Q: What does PBEsol ΔSCF on r2SCAN+rVV10 geometries give for an N atom (bonded to 2 C and Sn) of intact adsorbed Sn(NMe2)4 on clean a-InGaZnO4 slab (surface concentration Γ = 0.86 nm⁻²) (remark: not checked against measurements; one small patch, and a learned potential made the glass)?
A: The N 1s core-electron binding energy shift (ΔCEBE) relative to N attached to 2 C and one Sn in gaseous Sn(N(CH3)2)4 is 0.19 eV.